- HgZnS2 in I-42d, (103) surface: r2SCAN meta-GGA specific surface energy 0.49 J m-2
- Ga16Ge8OS7 in I-4, (100) surface: r2SCAN meta-GGA specific surface energy 0.63 J m-2
- ordered Ag2Mg0.875Zn0.125GeO4 in I-4, (100) facet: r2SCAN meta-GGA (remark: perhaps lowered by a distortion) specific surface energy 1.07 J m-2
- GdLiS2 in R-3m, (10-14) facet: r2SCAN meta-GGA specific surface energy 0.50 J m-2
- Bi2FeO6 in P321, (30-32) facet: r2SCAN meta-GGA specific surface energy 0.59 J m-2
- Ca2LaNSn in P4/mmm, (101) facet: r2SCAN+rVV10 specific surface energy 1.14 J m-2
- Bi2GaO5 in Cc, (10-1) facet: r2SCAN meta-GGA (remark: may be polar) specific surface energy 0.71 J m-2
- Cu3La3Pd in Cmcm, (010) facet: r2SCAN meta-GGA specific surface energy 0.96 J m-2
- HfWTc2 in Fm-3m, (111) surface: r2SCAN meta-GGA specific surface energy 3.26 J m-2
- CaHfIr2 in P4/mmm, (001) facet: GGA-PBEsol specific surface energy 1.25 J m-2
- Bi2CuNi in P-3m1, (11-22) facet, spin polarization neglected: r2SCAN meta-GGA specific surface energy 0.74 J m-2
- Pd6CuZn2 in P42/mnm, (201) surface: r2SCAN meta-GGA specific surface energy 1.63 J m-2